Simulation summary

Task: estimate the r2SCAN result for two H at a single O vacancy site in amorphous In Ga Zn oxide with In, Ga and Zn in the atomic ratio 2:1:3 (remark: a learned potential made the glass; not checked against measurements).
Answer: standard deviation over sites of the lowest single-hop barrier (charge 0, H moves among the metals) 0.61 eV

Task: estimate the PBE0-D3(BJ) result for gaseous TiCp2(OH)2.
Answer: shortest Ti-C distance (centre to ligand) 2.398 Å, longest Ti-C distance (centre to ligand) 2.438 Å, Ti-O distance (centre to ligand) 1.876 Å, intrinsic atomic orbital charge on the central Ti 1.39 e and Bader charge on the central Ti 2.05 e

Task: estimate the CCSD(T)//PBE0-D3(BJ) result for the gas-phase reaction ZnHBr → ZnH + Br.
Answer: bond dissociation enthalpy at 298 K 406.0 kJ/mol

Task: estimate the rev-vdW-DF2 result for Ta(CH3)Cl on N-terminated ε-TaN(10-11).
Answer: Ta-Cl bond length within the adsorbate 2.34 Å

Q: What does scalar-relativistic PBE0 give for an isolated pair of neutral Na and Cu atoms (lowest electronic state found, relative to the separate atoms) (remark: not checked against measurements)?
A: The interaction energy (1.6 Å apart) is 2.674 eV, the interaction energy (1.8 Å apart) is 0.476 eV, the interaction energy (2 Å apart) is -0.632 eV and the interaction energy (2.2 Å apart) is -1.176 eV.

Task: estimate the DD-r²SCAN result for the Al_Ti-H_i associate in anatase titanium(IV) oxide (I41/amd) (lowest-energy configuration for each charge state) (remark: not checked against measurements).
Answer: lowest principal value of the elastic dipole (positive if it expands the crystal) (charge 0) -3.1 eV, middle principal value of the elastic dipole (positive if it expands the crystal) (charge 0) -2.2 eV and highest principal value of the elastic dipole (positive if it expands the crystal) (charge 0) -1.0 eV

Q: What does rev-vdW-DF2 give for the formation of adsorbed Cp and SiH3 from adsorbed cyclo[CH(SiH3)CHCHCHCH] on silicon-terminated hexagonal MoSi2(10-11) (remark: this method missed its lab check; the surface itself rearranges)?
A: The activation barrier from the adsorbed reactant is 1.47 eV and the energy of the transition state relative to the gas-phase reactant is 0.28 eV.

Task: estimate the ωB97M-V//r²SCAN+rVV10 result for the reaction Ga(C2H5)2* + F* → Ga vacancy + GaF(C2H5)2(g) at a top Ga atom (originally bonded to 3 F and 2 O) on β-Ga2O3(010) slab with a fluorinated surface holding 11.6 F per nm² (1.37 nm² surface cell) (remark: not checked against measurements; a state may be metastable; the surface is metastable, as it has a lower form).
Answer: desorption energy of the etch product 3.42 eV

Q: What does transition-state theory with Eckart tunneling on ωB97M-V//ωB97X-D3(BJ) give for the abstraction reaction Al(C2H5)3 + OH → Al(C2H4)(C2H5)2 + H2O in the gas phase (remark: in ωB97M-V at 300 °C it's limited by collisions, so only an upper bound; overstated, as the saddle lies below the reactants; the pair may be trapped as a complex)?
A: The log10 of the rate constant in cm³ molecule⁻¹ s⁻¹ (100 °C, high-pressure limit) is -9.2, the log10 of the rate constant in cm³ molecule⁻¹ s⁻¹ (200 °C, high-pressure limit) is -9.2, the log10 of the rate constant in cm³ molecule⁻¹ s⁻¹ (300 °C, high-pressure limit) is -9.1 and the log10 of the rate constant in cm³ molecule⁻¹ s⁻¹ (400 °C, high-pressure limit) is -9.1.

Q: What does HSE06 give for Bi_Si in alpha-quartz silicon(IV) oxide?
A: The distance from the Bi atom to its nearest neighbour, O (charge +1) is 1.95 Å, the displacement of the Bi atom from the lattice site (charge +1) is 0.09 Å, the distance from the Bi atom to its nearest neighbour, O (charge 0) is 2.05 Å, the displacement of the Bi atom from the lattice site (charge 0) is 0.21 Å, the distance from the Bi atom to its nearest neighbour, O (charge -1) is 2.10 Å and the displacement of the Bi atom from the lattice site (charge -1) is 0.74 Å.

Q: What does LAK with a full core hole on r²SCAN geometries give for an O atom (neighbours Ga at 1.85 Å (which has 4 O), Zn at 1.91 Å (4 O), In at 2.14 Å (5 O)) in amorphous phase of In-Ga-Zn-O with 4:2:3 cation stoichiometry (defect-free, melt-quenched sample 3, broadened by 1 eV, energy scale aligned to the experimental peak of ZnO) (remark: such values missed their lab check; a learned potential made the glass)?
A: The onset of the O K-edge absorption (where the cross-section reaches 0.25 Mb) is 532.08 eV, the centroid of the O K-edge absorption (over 528 to 548 eV) is 538.47 eV, the peak energy of the O K-edge absorption (1st of 3 peaks) is 534.0 eV, the peak energy of the O K-edge absorption (2nd of 3 peaks) is 537.3 eV and the peak energy of the O K-edge absorption (3rd of 3 peaks) is 540.5 eV.

Q: What does r²SCAN + a wind-force scattering model give for the hop of a single Mn impurity into an adjacent Rh vacancy in cubic metallic rhodium (Fm-3m) (d = 2.69 Å, Δ(x, y, z) = (0, 0.5, 0.5) in fractional coordinates) (remark: this method missed its lab check; its sign is often wrong in transition metals)?
A: The electron-wind coefficient K, the wind's effective charge times the resistivity (negative if pushed along the electron flow) (current along the jump) is 23 μΩ cm.

Task: estimate the HSE06 on r²SCAN+rVV10 geometries result for charge-compensated Ca-doped HfO2, space group Pbcn (No. 60), 3.12% cation-site doping, 1.56% of O sites vacant (fully relaxed, single Hf31CaO63 SQS) (remark: not checked against measurements).
Answer: energy relative to the polar Pca21 phase 21.8 meV per formula unit

Task: estimate the detailed balance with unit sticking on optB88-vdW//rev-vdW-DF2 result for C6H6(ads) on Mo(111) (remark: the same calculation in rev-vdW-DF2 missed its lab check on binding energies).
Answer: log10 of the desorption rate constant in s⁻¹ (200 °C) -3.0, log10 of the desorption rate constant in s⁻¹ (300 °C) 0.4 and log10 of the desorption rate constant in s⁻¹ (400 °C) 2.8

Q: What does HSE06//r²SCAN+rVV10 give for the reaction 1/2 Br2(g) → Br(surface) on Br adsorbed on clean Si(100)-p(2×2) with tilted dimers, 13.5 atoms/nm² (1.18 nm² surface cell) (remark: r2SCAN+rVV10 missed its lab check on metals; a rebuilt layer, which a real surface needn't reach)?
A: The mean reaction energy (from zero up to this coverage) is -1.51 eV and the mean reaction energy (from 10.2 per nm² up to this coverage) is -0.99 eV.

Q: What does r²SCAN + a Boltzmann size-effect model give for Heusler LiIrGa2 ((001) single crystal, in-plane transport perpendicular to [110], fully diffuse surface scattering (p = 0)) (remark: not checked against measurements; its bulk resistivity comes from a calculation that missed its lab check)?
A: The thin-film resistivity at 295 K (5 nm thick) is 27.0 μΩ cm, the thin-film resistivity at 295 K (10 nm thick) is 22.2 μΩ cm and the thin-film resistivity at 295 K (20 nm thick) is 19.7 μΩ cm.

Task: estimate the TASK result for orthorhombic Ti3B4 (titanium boride) (Immm) (remark: not checked against measurements).
Answer: Fermi surface area summed over both spins 21.8 Å⁻², mean Fermi velocity 5.06 ×10⁵ m/s and density of states at the Fermi level 0.280 states/(eV atom)

Q: What does ωB97M-V//ωB97X-D3(BJ) give for the gas-phase dissociation SiMe3(NCO) → SiMe2(NCO) + CH3 (remark: not checked against measurements)?
A: The bond dissociation energy at 0 K is 4.05 eV.

Task: estimate the PBEsol on r²SCAN geometries result for aluminum diffusing by the vacancy mechanism in hexagonal elemental ruthenium (P63/mmc) (replacing ruthenium, with a ruthenium-site vacancy as its partner) (remark: not checked against measurements).
Answer: migration barrier (in all three dimensions) 2.20 eV, top of the highest hop in which the guest moves (above the lowest guest-vacancy pair) 0.88 eV and solute-vacancy binding energy (positive if they attract) 0.26 eV

Task: estimate the PBEsol on HSE06 geometries result for Zn on Si's site in β-Si3N4 (P63/m) (charge 0, spin 1, about Cs symmetry, nucleus: Zn with 4 N at 1.89 to 1.99 Å, part of the defect, 1.95 Å from the atom with the most spin) (remark: the sign means little, as η is near 1).
Answer: quadrupole coupling eQVzz/h of ⁶⁷Zn 11.8 MHz

Q: What does rev-vdW-DF2//r²SCAN+rVV10 give for the ligand transfer F* + HBr → Br* + HF, which hands Br to a top Zn atom (originally bonded to 5 F) on ZnF2 (110) surface (1.65 nm² surface cell) (remark: not checked against measurements)?
A: The reaction energy (from the separated reactants to the separated products) is -0.25 eV, the reaction energy (from the separated reactants to the adsorbed products, before desorption) is -0.87 eV, the desorption energy of the gaseous product is 0.62 eV and the reaction energy (from the separated reactants to the separated products, in the surface's lowest form found) is -0.44 eV.

Task: estimate the HSE06 + Boltzmann transport with a constant mean free path result for hexagonal TaReSi (tantalum rhenium silicide) (P-62m) (at the r2SCAN equilibrium geometry) (remark: the same calculation in r2SCAN missed its lab check; the mean Hall coefficient's sign depends on the scattering that is assumed; may not be converged).
Answer: ordinary weak-field Hall coefficient at 295 K (negative if electron-like) (field along a) 0.354 ×10⁻¹⁰ m³/C, ordinary weak-field Hall coefficient at 295 K (negative if electron-like) (field along c) -1.20 ×10⁻¹⁰ m³/C and ordinary weak-field Hall coefficient at 295 K (negative if electron-like) (averaged over directions) -0.165 ×10⁻¹⁰ m³/C

Q: What does LAK on r²SCAN geometries give for a Zn atom (bonded to 5 O; 2.93 Å from the defect) at interstitial H (charge -1; as a hydroxyl; nearest metals Zn at 2.3 Å, Zn at 2.4 Å, Ga at 2.4 Å, Zn at 2.7 Å and Zn at 2.9 Å) in amorphous phase of In-Ga-Zn-O with 1:3:6 cation stoichiometry (remark: such values missed their lab check; a learned potential made the glass; metals trap two of the electrons, and in HSE06 such forms are almost never as stable as charge +1)?
A: The quadrupole coupling C_Q of ⁶⁷Zn is 22.6 MHz.

Task: estimate the PBEsol on r²SCAN+rVV10 geometries result for a (101) superlattice of rutile TiO2 and SnO2 (2 and 1 cation planes in turn, stress-free, space group P21/c, the ideal rutile cell's axes) (remark: not checked against measurements; the rutile cell can't hold a distortion that may lower it).
Answer: mean Born effective charge of Ti along a 5.50 e, mean Born effective charge of Ti along b 5.64 e, mean Born effective charge of Ti along c 6.43 e, mean Born effective charge of Sn along a 4.48 e, mean Born effective charge of Sn along b 4.45 e and mean Born effective charge of Sn along c 5.59 e